Computed values

[LAK on r²SCAN geometries] amorphous In-Ga-Zn-O (In:Ga:Zn = 2:1:2), O atom (bonded to 2 In and 1 Ga; 3.26 Å from the defect) at interstitial H (charge -1; as a hydroxyl; nearest metals In at 2.6 Å, In at 2.7 Å, Ga at 2.7 Å, In at 2.8 Å and In at 3.0 Å) (remark: such values missed their lab check; a learned potential made the glass; it may ionize in a larger cell; metals trap two of the electrons, and in HSE06 such forms are almost never as stable as charge +1; includes a lasting rearrangement of the glass): ¹⁷O NMR quadrupolar coupling parameter C_Q = 4.18 MHz
[harmonic transition-state theory on optB88-vdW//rev-vdW-DF2] elementary step SiH2Cl2* → SiHCl2* + H* on the Ni/Si-terminated NiSi(111) surface precovered by 0.6 iPr-dad nm⁻², 1.54 nm² cell, iPr-dad: 1,4-diisopropyl-1,4-diazabutadiene (remark: the same calculation in rev-vdW-DF2 missed its lab check on clean surfaces' barriers): log10 of the rate constant of the forward reaction in s⁻¹ at 200 °C = 7.8, log10 of the rate constant of the forward reaction in s⁻¹ at 300 °C = 8.4, log10 of the rate constant of the forward reaction in s⁻¹ at 400 °C = 8.9, log10 of the reverse rate constant in s⁻¹ at 300 °C, per site at unit coverages = -2.7, log10 γ (reaction probability per gas-phase collision with the surface, no blocking by the layer, 300 °C) = -2.6
[r²SCAN+rVV10//rev-vdW-DF2] Al(C2H5)3I* splitting into Al(C2H5)2I* and C2H5* on the (110) facet of D0₂₃-ZrAl3, Al-terminated (remark: the same calculation in rev-vdW-DF2 missed its lab check; an earlier saddle may be higher; a reactant or product has no intact minimum): reaction barrier measured from the adsorbed reactant = 0.44 eV
[r²SCAN+rVV10] short-circuited Pt(001)/BaTiO3(001)/Pt(001) capacitor with a tetragonal P4mm film, 17 cation planes thick, ending in TiO2, fcc Pt strained to fit the film, abrupt single-domain model, with Hf in place of all the outermost cations at its top interface, polarized toward the top interface, reached by spontaneous reversal from the opposite polarity, planes counted from the interface that the polarization points away from (remark: not checked against measurements): plane-resolved DOS at E = E_F in cation plane no. 1 = 0.12 per eV per cation, plane-resolved DOS at E = E_F in cation plane no. 2 = 0.0083 per eV per cation, plane-resolved DOS at E = E_F in cation plane no. 3 = 0.0079 per eV per cation, plane-resolved DOS at E = E_F in cation plane no. 4 = 0.00018 per eV per cation, plane-resolved DOS at E = E_F in cation plane no. 5 = 0.00033 per eV per cation, plane-resolved DOS at E = E_F in cation plane no. 6 = 4.9e-06 per eV per cation
[r²SCAN+rVV10] amorphous SiO_x (x = 1.75) in a supercell of composition Si40O70, reaction Si-Si + NH3 → Si-NH2 + H-Si of one molecule with one Si-Si bond, at one representative 2.35 Å bond, attacked Si coordinated to 3 O and 1 Si, leaving Si coordinated to 3 O and 1 Si at 102°, 103° and 132° to that bond (remark: this method missed its lab check on reaction energies; the glass is a bond-switching model; other bonds change too): overall reaction energy from the free gas molecule and guest-free glass to the product (negative if downhill) = 0.03 eV
[r²SCAN+rVV10] N/H anion-codoped Pca21 ZrO2, N on 3.12% and H on 3.12% of the anion sublattice, Pbcm-mediated uniform switching, O displaced through the metal planes, Zr32O60N2H2 supercell, no external stress: cell volume per cation at the saddle point = 33.25 Å3, theoretical band gap E_g (at the transition state) = 3.92 eV
[r²SCAN + one-dimensional multiphonon theory with HSE06 coupling] AlN, Al on the N site, overall spin moment 1 μB when the defect charge is -1, 0 μB when it is -2 (remark: other routes probably dominate; depends on where the coupling is taken; such values missed their lab check badly, and real capture can be far faster): electron capture cross section by direct multiphonon emission at 300 K for the defect in charge state -1 = 1.6e-20 cm²
[PBEsol on HSE06 geometries] SiO2/GaN structure with polar interfaces, interstitial H (charge +1; 0.1 Å into the amorphous SiO2 from the interface at the N face (000-1) of GaN; nearest its centre are H at 0.0 Å, N at 1.0 Å and O at 2.3 Å) in a stack (remark: atoms' shifts narrowly missed their lab check; one small model of the interface): defect-induced N 1s BE shift in the initial-state approximation (one atom, 1.0 Å from the defect center) = 0.08 eV, defect-induced O 1s BE shift in the initial-state approximation (one atom, 2.3 Å from the defect center) = 0.00 eV, defect-induced O 1s BE shift in the initial-state approximation (one atom, 2.4 Å from the defect center) = 1.13 eV, defect-induced ΔE_B(Ga 2p) (initial state, averaged over 2 atoms 2.4 Å from the defect center) = 0.11 eV, defect-induced Ga 2p BE shift in the initial-state approximation (one atom, 2.5 Å from the defect center) = 0.25 eV, defect-induced Si 2p BE shift in the initial-state approximation (one atom, 2.7 Å from the defect center) = 0.98 eV